PBE+D3(BJ) predicts that monoclinic ZrSnTiSe6 [No. 8] has a ΔEf of -0.90 eV per atom.